PET-OMAD-S (machine-learned potential) run on rhombohedral AgSbTeSe (space group R3m) (remark: without LO-TO splitting) finished: highest Γ-point phonon frequency = 153 cm^-1
LDA run on Mn2FeCo (space group Pmmm), +1.5% biaxial strain in the (001) plane finished: mean atomic volume = 10.6 A^3/atom